| crystal | symmetry | system | theory | remark | result | experiment |
|---|---|---|---|---|---|---|
| TiO2 in the rutile structure with La on 2 of the Ti sites and 1 O site left vacant in 8 formula units | - | (101) film strained to lattice-match MoO2, minimum-energy configuration among those sampled, P1 space group, ideal rutile coordinate system | LDA | not checked against measurements; the rutile cell is probably only metastable; the rutile cell is partly reconstructed; for one orientation of the dopants | lattice parameter a 4.896 Å; length of lattice vector b 4.827 Å; length of lattice vector c 3.137 Å; V per formula unit 35.90 Å^3; largest departure of a unit-cell angle from 90° 12.1 deg | - |
| wurtzite AlN with As on 4.17% of the anion sites | - | stress-free, Al48N46As2 cell | r2SCAN+rVV10 | this method missed its lab check | ε∞,⊥ 4.43; ion-clamped dielectric constant parallel to c 4.70 | - |
| CH3N(C)CH3* → CH3N(C)CH2* + H* on W(110) | - | - | r2SCAN+rVV10//rev-vdW-DF2 | not checked against measurements | surface reaction energy ΔE, each adsorbate in its own cell -0.45 eV | - |
| a-InGaZnO4 (low density, 5.53 g/cc) | - | O atom (bonded to 4 In; 3.03 Å from the defect) at an O vacancy (charge 0; the missing O was bonded to 2 In and 1 Ga; nearest metals Ga at 1.8 Å, In at 1.8 Å, In at 2.7 Å, Ga at 2.9 Å and Zn at 3.3 Å) | HSE06 on r2SCAN geometries | such values missed their lab check; a learned potential made the glass | C_Q(¹⁷O) -2.15 MHz | - |
| second transition state in the aqueous oxidation of the Si-Si bond of SiF-Si across the dimer of a nine-atom cage cut from Si(100) and capped with H (a cluster model of silicon) by H2O2 | - | 3 further explicit waters, etchant at 1 mol/L, multistep oxidation; at this point: Si-O forms, Si-Si breaks, O-O breaks and 2 H transfers | ωB97M-V/SMD//B3LYP-D4 | - | Si-Si Wiberg bond order (bond to the leaving group) 0.63; IAO-derived charge of the silicon center 0.82 e; IAO charge on the leaving Si -0.07 e | - |
| Si | - | N interstitial defect, charge state q = 0, spin S = 1/2 | r2SCAN + T-matrix | not checked against measurements; leaves out scattering by the defect's spin or reorientation | phonon-scattering resonance frequency f_res 3.4 THz | - |
| gas-phase EI fragmentation CF3Cl + e⁻ → [CF3]⁺ + Cl + 2e⁻ | - | - | CCSD(T)//ωB97X-D3(BJ) | - | thermochemical threshold at 0 K 12.71 eV | - |
| hydrogen-terminated 4H-SiC (0001) with bilayer-height steps | - | reaction H* + H* → H2(g) (recombinative desorption) at two neighbouring atoms of a step's edge (C-H and C-H), 2.62 nm² surface cell | HSE06-D3(BJ)//r2SCAN+rVV10 | not checked against measurements; its electronic state is in doubt | ΔE_rxn (adsorbed products, before desorption) 4.37 eV; desorption energy E_des (gaseous product) 0.08 eV | - |
| N on O's site in amorphous In-Ga oxide (In:Ga = 1:1) | - | - | HSE06 (relaxed in HSE06) | a learned potential made the glass; not checked against measurements, and a related check on crystals missed | standard deviation over sites of the effective correlation energy U 0.60 eV | - |
| single gas-phase pair of neutral Si and Br atoms | - | lowest electronic state found, relative to the separated-atom limit | scalar-relativistic r2SCAN | not checked against measurements | interaction energy ΔE_int at 0.5 Å 1006.5 eV; interaction energy ΔE_int at 0.6 Å 570.6 eV; interaction energy ΔE_int at 0.7 Å 333.9 eV; interaction energy ΔE_int at 0.8 Å 208.2 eV; interaction energy ΔE_int at 0.9 Å 136.6 eV; interaction energy ΔE_int at 1 Å 92.01 eV | - |
| monoclinic HfO2 | P2_1/c, monoclinic | Ni-on-Hf substitution, total spin moment of 1 μB in the +1 charge state and 2 μB in the 0 charge state | HISS + one-dimensional multiphonon theory with HSE06 coupling | the same atoms are lower as another defect; the spin is unsure; the host also self-traps holes; such values missed their lab check badly, and real capture can be far faster | direct NMP hole capture cross section, 300 K, charge state 0 3.6e-16 cm² | - |
| single gas-phase pair of neutral Cr and Hf atoms | - | best candidate found for the electronic ground state | scalar-relativistic r2SCAN | - | energy of the next electron configuration found above the lowest at 0.3 Å separation 0.48 eV; energy of the next electron configuration found above the lowest at 0.35 Å separation 0.16 eV; energy of the next electron configuration found above the lowest at 0.4 Å separation 0.54 eV; energy of the next electron configuration found above the lowest at 1.3 Å separation 0.80 eV; energy of the next electron configuration found above the lowest at 1.4 Å separation 0.03 eV; energy of the next electron configuration found above the lowest at 1.5 Å separation 0.43 eV | - |
| gas-phase dissociative ionization e⁻ + WCp(NO) → W(NO)⁺ + Cp + 2 e⁻ | - | - | r2SCAN-D4//ωB97X-D3(BJ) | not checked against measurements; a ground state's spin is unsure | thermochemical threshold at 0 K 12.27 eV | - |
| I2 adsorbed on an aluminum-terminated γ-TiAl(110) slab | - | - | RPBE//rev-vdW-DF2 | the same calculation in rev-vdW-DF2 missed its lab check on binding energies | adsorption free energy in the harmonic approximation at 200 °C and 10 Pa 0.25 eV; adsorption free energy in the harmonic approximation at 300 °C and 10 Pa 0.48 eV; adsorption free energy in the harmonic approximation at 400 °C and 10 Pa 0.71 eV | - |
| Y-doped wurtzite GaN with Y on 4.17% of cation sites | - | unstressed, disorder represented by a single Ga46Y2N48 quasirandom cell | r2SCAN+rVV10 | not checked against measurements | open-circuit longitudinal sound velocity along the c axis 7.87 km/s | - |
| β-Ga2O3 | - | Mg-on-Ga substitution neighboring a H interstitial defect, charge +1, spin 1/2, on the Ga site with 6 O at a mean 2.00 Å, about C1 symmetry, nucleus: Ga with 4 O at 1.80 to 1.92 Å, 1.92 Å from the atom with the most spin | HSE06 | - | ⁶⁹Ga quadrupolar coupling constant CQ 32.8 MHz; electric field gradient asymmetry parameter 0.25; N↑ − N↓ in the atom's Voronoi cell -0.005 electrons; Ns↑ − Ns↓ in the atom's PAW sphere -0.005 electrons; p-projected spin magnetization within the atom's PAW sphere -0.010 electrons; d-orbital spin population in the atom's PAW sphere 0.005 electrons | - |
| Mo_Ir in Ir(111) (site depth 2.2 Å) | - | - | BEEF-vdW on rescaled rev-vdW-DF2 geometries | the same calculation in rev-vdW-DF2 missed its lab check on pure metals | E_sub (Mo replacing Ir, solid Mo and Ir as references) -1.67 eV; seg. energy (ref. like site at depth 4.4 Å, negative favors this site) -0.45 eV | - |
| Ru | P6_3/mmc, hexagonal | freestanding (0001) thin film (t = 1.07 nm), 5-atomic-layer slab, ordered N adsorption on the top side at a coverage of 7.9 × 10¹⁴ atoms/cm², conduction along [11-20] at 300 K | r2SCAN | not checked against measurements | Sharvin conductance per unit width 16.9 G₀/nm; Sharvin conductance per unit area 1.23 ×10¹⁵ S/m²; bulk-normalized ballistic conductance per area 0.841; conductivity relative to bulk at the same constant relaxation time 0.563; ballistic conductance relative to the clean film along the same crystal direction 0.694 | - |
| C2H6/CoAl(110) with mixed Al/Co termination | - | - | rev-vdW-DF2 | - | change in zero-point energy upon adsorption 0 eV; sum of net atomic Bader charges over the adsorbate -0.04 e; change in work function due to adsorption of one adsorbate per 0.91 nm² -0.16 eV; highest harmonic wavenumber of the adsorbate 3004 cm⁻¹ | - |
| one Ti adatom on freestanding intact graphene with the in-plane lattice expanded by 4% biaxially | - | relaxed adsorbed position, 72 atoms per periodic cell of the sheet | r2SCAN+rVV10 | - | electron work function at the surface on the atom's side 3.21 eV | - |
| an isolated pair of neutral Si and Bi atoms | - | lowest electronic state found, classical scattering by the repulsive part of the potential, by centre-of-mass energy | scalar-relativistic MP2 | not checked against measurements | transport cross-section σtr at E = 100 eV 4.37 Å²; transport cross-section σtr at E = 300 eV 2.67 Å²; transport cross-section σtr at E = 1000 eV 1.42 Å² | - |
| gaseous triethylamine (NEt3) | - | C atom (bonded to 3 H and C; one of 3 alike), gas phase, single molecule | r2SCAN+rVV10 | - | length of the C–H bond 1.09 Å; C–C bond length 1.52 Å | - |
| In | I4/mmm, tetragonal | - | PBEsol | - | lattice parameter a 3.223 Å; length of lattice vector c 4.921 Å | a = 3.25, c = 4.95 Å (tetragonal) |
| polar orthorhombic ZrO2 whose cation sites are 6.25% La and 3.12% Ce, with 1.56% of the O sites vacant to compensate | - | zero external stress, single Zr29La2CeO63 SQS cell, concerted ferroelectric switching via tetragonal geometry | HSE06 on r2SCAN+rVV10 geometries | not checked against measurements | polarization switching barrier 31.9 meV per formula unit | - |
| gaseous BF2(NH3) | - | name: amminedifluoroboron | ωB97M-V without VV10//ωB97X-D3(BJ) | not checked against measurements | isotropic static electronic polarizability 6.24 Å^3 | - |
| interstitial O at the Si-terminated CoSi2(111)/N-terminated WC-type TaN(0001) coincidence interface | - | energetically preferred site, 0.86 nm² of interface per solute atom, 7:12 surface cells matched at 10.9°, mismatch strain of -2.2% and -2.2% taken up by TaN | r2SCAN | an idealized interface, with no sites tried inside the TaN; a lower structure may exist; the clean interface may be only metastable | minimum O-Si distance from the solute 1.85 Å; minimum O-Co distance from the solute 1.96 Å; q_Bader of the O solute -1.70 e; Voronoi cell volume of the O solute 10.2 Å^3 | - |
| (301)[010] symmetric tilt grain boundary in θ-CuAl2 | - | - | r2SCAN + Landauer transport | this method missed its lab check on pure metals' clean boundaries; may include another fault beside the boundary | resistance-area product 0.964 fΩ m²; average reflection probability R 47.6 %; Landauer G/A 0.4937 ×10¹⁵ S/m² | - |
| In-Ga-Zn oxide (amorphous, 1:1:2 metal atomic ratio) | - | Ga atom (bonded to 4 O; 3.08 Å from the defect) at interstitial H (charge -1; as a hydroxyl; nearest metals Ga at 2.4 Å, In at 2.6 Å, Zn at 2.9 Å, Ga at 3.1 Å and Ga at 3.3 Å) | LAK on r2SCAN geometries | such values missed their lab check; a learned potential made the glass; metals trap two of the electrons, and in HSE06 such forms are almost never as stable as charge +1; includes a lasting rearrangement of the glass | ⁷¹Ga C_Q -11.3 MHz | - |
| amorphous MoO3 with 4.1 × 10¹⁴ OH/cm² (model of Mo native oxide) | - | reaction O-[C6H11]* + MoO2Cl2 → O-MoOCl2(O[C6H11])* at a full inhibitor layer of 3-hexyne (bound by hexyne + H* → C6H11*; 2.7 per nm²), cell footprint 1.46 nm², gas pressure set to 10 Pa | transition-state theory on optB88-vdW//r2SCAN+rVV10 | not checked against measurements; one patch of a glass that a learned potential made; with estimated vibrations | base-10 logarithm of the unimolecular rate constant from the adsorbed state in s⁻¹ at 400 °C 3.1 | - |
| gaseous AlMe2(StBu)⁺ | - | doublet, cation of: (tert-butanethiolato)dimethylaluminium | ωB97X-D3(BJ) | - | zero-point energy correction 5.327 eV | - |
| m-Hf0.5Zr0.5O2 (space group P21/c) with substitutional La at 12.5% and Si at 6.25% of cation sites plus charge-compensating vacancies at 3.12% of O sites | - | unstressed, disorder represented by a single Hf13Zr13La4Si2O62 quasirandom cell | LDA | not checked against measurements | pseudocubic short-axis length 5.161 Å; middle pseudocubic lattice parameter 5.185 Å; longest pseudocubic lattice constant 5.279 Å | - |
| SiH4 adsorbate on a free graphene layer | - | adsorbed as the whole molecule, 0.77 per square nanometre | r2SCAN+rVV10 | not checked against measurements | adsorbate binding energy Eb (more negative = stronger binding) -0.21 eV | - |